According to r2SCAN meta-GGA, SrPdO3 [Cmcm] has a G-modulus of 77.2 GPa, an E of 198 GPa, a Poisson's ratio (μ) of 0.28, a crystallographic density D<sub>x</sub> of 6.56 g/cc, a modulus of hydrostatic compression of 151 GPa and a universal elastic anisotropy (A<sub>U</sub>) of 0.45.